Within DFT (PBEsol), the band of the rock of CH3 bonded to N (the 2nd highest in wavenumber of 3 such; 3 modes per cell) at the reacting site after the step O-H* + HfCp(NMe2)3 → O-Hf(NMe2)3* + CpH on Q³ α-cristobalite SiO₂(101) surface (4.9 SiOH nm⁻²) (supercell cross-section 1.6 nm²) (remark: not checked against measurements; the product may have lower forms; rough, from few k-points) is found to have a sum of the two in-plane components of the infrared intensity per cell of 37 km/mol.

The band of the bend of SiH bonded to two Cl and Si (the higher in wavenumber of 2 such; one mode per cell) at the reacting site after the step SiH2Cl2(g) → SiHCl2* + H* (at an adatom and the nearest rest atom (bare Si and bare Si)) on clean Si(111)-2×2 with adatoms (1.5 nm² cell) was studied in rev-vdW-DF2 (remark: not checked against measurements; the product may have lower forms), where its per-cell infrared absorption intensity for light polarized normal to the surface equals 0.3 km/mol.